1. gaseous PdOF, name: fluorooxopalladium: binary-encounter-Bethe (BEB) theory on G0W0 levels//ωB97X-D3(BJ) (remark: not checked against measurements) total ionization cross section at an incident electron energy of 12 eV 0.0318 Å², total ionization cross section at an incident electron energy of 15 eV 0.661 Å², total ionization cross section at an incident electron energy of 20 eV 2.29 Å², total ionization cross section at an incident electron energy of 30 eV 4.69 Å², total ionization cross section at an incident electron energy of 50 eV 6.99 Å², total ionization cross section at an incident electron energy of 70 eV 7.81 Å²
2. ordered In0.75Al0.25As (P-43m), Se at the As position, alloy with ordered site occupancies: HSE06 + a hydrogenic model with r2SCAN's band mass (remark: spin-orbit coupling matters here, and is left out; this method missed its lab check) (+/0) CTL above the VBM 1.04 eV, (+/0) CTL below the CBM 0.00 eV
3. (110)-oriented silicon in which every top surface atom carries one H atom, etch step (*Si)SiF3 + HCl(g) → *SiH + SiClF3(g) (HCl breaking the last Si-Si back bond; once the site has reacted with 2 HF), simulation box with 1.25 nm² in-plane area: RPBE//r2SCAN+rVV10 (remark: r2SCAN+rVV10 missed its lab check on barriers; a lower path may exist; may include the relief of strain in an etched pit) activation energy of the reverse reaction starting from the adsorbed products 5.68 eV
4. the reaction MoH2Cp2* → MoH2(cyclo[CCHCHCHCH])(Cp)* + H* on Mo(110) precovered with 4.6 H per nm², 1.75 nm² cell: harmonic transition-state theory on optB88-vdW//rev-vdW-DF2 (remark: the same calculation in rev-vdW-DF2 missed its lab check on clean surfaces' barriers; an adsorbate's ring lies on the surface, and has nearly left its metal; may be too fast, as any rise to the separated fragments isn't counted) log10 k_fwd (s⁻¹) at 200 °C 4.1, log10 k_fwd (s⁻¹) at 300 °C 5.7, log10 k_fwd (s⁻¹) at 400 °C 6.8